First-principles data

Task: estimate the PET-OMat-S (machine-learned potential) result for a substitutional Li impurity at the Ga site (site 1 of 2) in hexagonal Ga2S3 (1 in 12).
Answer: energy of substitution 0.18 eV

Task: estimate the GGA-PBEsol result for a neutral vacant Ti site in Mg1 O3 Ti1 in P-1 (30-atom cell).
Answer: average displacement of first-nearest-neighbor atoms away from the defect site 0.207 Å and max. displacement of host atoms 0.393 Å

Q: What does MACE-MPA-0 (machine-learned potential) give for Ru1 Ta2 (110) in P4/mmm (9.0 Å film)?
A: The γ_surf is 2.25 J m⁻².

Q: What does HSE give for Cd3 Mg2 S3 Te2 (11-20) in R3m (4.3 Å film)?
A: The valence band maximum below the vacuum level is 6.49 eV.

Q: What does r2SCAN-L give for a nanosheet of Pt1 S4 Se2 Sn2 in Cm (1 layer)?
A: The calculated band gap is 1.28 eV.

Task: estimate the GGA-PBEsol result for IrRh2Pt in P4/mmm (remark: without LO-TO splitting).
Answer: top zone-centre optical mode 229 1/cm

Task: estimate the r2SCAN+rVV10 result for a substitutional N impurity at the O site (site 1 of 3) in Fe1 O4 Se1 in Pmn21 (12.5% N) (remark: not the ground state).
Answer: total spin magnetic moment of the cell 9 μB and largest single-site spin moment (m_max) 3.798 μB

Task: estimate the r²SCAN result for Sc3 Zr1 in P63/mmc.
Answer: electronic DOS in a window of about ±0.2 eV centered on the Fermi energy 1.762 states/eV per atom